Calculated properties

a-HfO2 surface covered with fluorine at 6.7 atoms/nm², reaction F* + Hf(NMe2)4 → NMe2* + HfF(NMe2)3 (Hf(NMe2)4 = tetrakis(dimethylamido)hafnium), supercell area of 1.19 nm² | ωB97M-V//r²SCAN+rVV10 (remark: not checked against measurements; one patch of a glass that a learned potential made; the slab has a lower form) | E(adsorbed products) − E(separated reactants) -2.61 eV | reaction energy to the fully separated products, referenced to the separated reactants -0.23 eV | energy required to desorb the gaseous product 2.38 eV
clean TiN(100) surface, reaction Ru(tmm)(CO)3 → Ru(tmm)(CO)2* + CO* (Ru(tmm)(CO)3 = tricarbonyl(trimethylenemethane)ruthenium) at a full inhibitor layer of (dimethylamino)dimethyl(octyl)silane (bound by SiMe2(nOct)(NMe2) → SiC12H28N* + ½ H2; 1.1 per nm²), 1.78 nm² supercell, gas pressure 10 Pa | transition-state theory on optB88-vdW//r²SCAN+rVV10 (remark: not checked against measurements; from a constrained structure, not a true saddle; other bonds change too; the product can fall back, so it assumes a further step that takes 1 s; the top may be a constrained point on the way into the layer; with estimated vibrations) | base-10 logarithm of the per-site net rate in s⁻¹ at 150 °C, assuming no competing reactions -6.6 | base-10 logarithm of the per-site net rate in s⁻¹ at 250 °C, assuming no competing reactions -7.7 | base-10 logarithm of the per-site net rate in s⁻¹ at 350 °C, assuming no competing reactions -8.6